the reaction CC(O)O* → CO2* + C* on Ru(10-15) precovered with 14.8 O per nm², 1.35 nm² cell
functional: r2SCAN+rVV10//rev-vdW-DF2
remark: the same calculation in rev-vdW-DF2 missed its lab check on clean surfaces' barriers; the layer rearranges into a higher form than its reference, and a lower one may exist; the search may have missed a lower arrangement of the layer
activation barrier from the adsorbed reactant: 0.59 eV

CH₃OH* → CH₃O* + H* on Rh(211) precovered with 2.8 CH₂CHCH₂/nm², lateral cell area: 1.07 nm²
functional: r2SCAN+rVV10//rev-vdW-DF2
remark: the same calculation in rev-vdW-DF2 missed its lab check on clean surfaces' barriers; the slab's lower magnetic state isn't used
activation barrier from the adsorbed reactant: 0.74 eV
reverse activation barrier from the separately adsorbed products: 1.07 eV
energy of the transition state less that on the clean surface, both relative to the gas: 0.39 eV